* Cu1 Ni3 (111) surface [#221], 10.1 Å film: r²SCAN total magnetic moment per atom 0.51 μB/atom
* HfZrN2 [P-6m2], Se substituting for N, 5.56% Se: GGA-PBEsol electronic density of states near the Fermi level (within about 0.4 eV) 0.260 states/eV per atom